La3AgSnS7 in P63; r²SCAN; magnetization M: 0.00 μB per atom
Pt2Zr4C3 in P-3m1; r²SCAN; magnetization M: 0.00 μB per atom